crystal & space group & case & functional & remark & E_f [eV/atom] \\
\hline
PbFe2La & P6_3/mmc, hexagonal & - & DFT (r2SCAN) & doubtful & 0.15 \\
Cu2Ta & Fd-3m, cubic & - & MACE-MPA-0 (machine-learned potential) & - & 0.13 \\
BaSe2O & P-42_1m, tetragonal & - & MACE-MPA-0 (machine-learned potential) & - & -1.06 \\
NbSTe & Imma, orthorhombic & - & DFT (r2SCAN) & - & -0.52 \\
SnSc2Se2Te2 & P1 & - & revTPSS & doubtful: it includes the strain energy of another functional's geometry & -1.07 \\
BiCr7O12 & C2/m & - & PBE+U & - & -2.11 \\
Al4ZrNb & F-43m, cubic & - & DFT (PBEsol) & - & -0.41 \\
Zr2WSi2 & P4/mbm & - & LDA+SOC & - & -0.81 \\
Sn3Ge4S3Se4 & R3m, rhombohedral & - & DFT (PBEsol) & - & -0.32 \\
Nb2CoIrNi8 & P-4m2 & - & SevenNet-l3i5 (machine-learned potential) & - & -0.21 \\
Ti2GeN & P6_3/mmc, hexagonal & - & RPA@PBEsol & doubtful: it includes the strain energy of another functional's geometry & -1.20 \\
GaMn2Ta & Fm-3m, cubic & - & DFT (r2SCAN) & - & -0.16 \\
Bi2PdZr6 & P-62m, hexagonal & - & LAK & doubtful: it includes the strain energy of another functional's geometry & -0.34 \\
HfZrSe6 & Pm & - & rev-vdW-DF2 & - & -1.06 \\
Cd4Sn4Se7Te & Pmm2 & - & SOGGA & doubtful: it includes the strain energy of another functional's geometry & -0.29 \\
ordered VRhGa0.5Al0.5 & P-6m2, hexagonal & - & LAK & doubtful: it includes the strain energy of another functional's geometry & -0.53 \\
Hf5RhRu4 & P4/mmm & - & DFT (r2SCAN) & - & -0.90 \\
SrP & P6_3/mmc, hexagonal & starting from the NiAs-type structure & DFT (PBEsol) & - & -0.60 \\
Ag2MgSiSSe3 & Cm, monoclinic & - & DFT (r2SCAN) & - & -0.64 \\
AlCoMg2 & P6_3/mmc, hexagonal & - & DFT (r2SCAN) & - & -0.01 \\
MgTaNi2 & P4/mmm & - & RPA@r2SCAN & - & -0.16 \\
ordered Zr0.8Ti0.2S & C2/m, monoclinic & - & DFT (PBEsol) & - & -1.52 \\
GaSc2Sb & Cmcm, orthorhombic & - & DFT (PBEsol) & - & -0.79 \\
Sn3Pd8 & C2/m, monoclinic & - & MS0 & doubtful: it includes the strain energy of another functional's geometry & -0.53 \\
ordered InTe0.5Se0.5 & P-6m2, hexagonal & P-6m2 chemical order, 0% hetero-pairs & r2SCAN+D3(BJ) & - & -0.54 \\
LaSrPSe & R3m, rhombohedral & - & DFT (r2SCAN) & - & -2.04 \\
MnCoTiSi2 & I-4m2 & - & RPA@PBEsol & doubtful: it includes the strain energy of another functional's geometry & -0.38 \\
ZnLi2SiSe2Te2 & C2, monoclinic & - & PET-OMAD-S+D3(BJ) (machine-learned potential) & - & -0.60 \\
Zr4HfC4P & I4/mmm, tetragonal & - & SCAN & doubtful: it includes the strain energy of another functional's geometry & -1.02 \\
Zn5Au & Cmmm, orthorhombic & - & AM05 & - & -0.08 \\
Pt2Au4Ca & I4/mmm, tetragonal & - & DFT (PBEsol) & - & -0.36 \\
Rh5Pd3Mo & Imm2, orthorhombic & - & optB88-vdW & doubtful: it includes the strain energy of another functional's geometry & -0.06 \\